First-principles data

According to PBEsol, As2 Cu2 Ge1 Si1 Zr2 (space group P-4m2) has an E_mix (ref. ZrCuGeAs and ZrCuSiAs, both P4/nmm) of 3.049 meV/atom.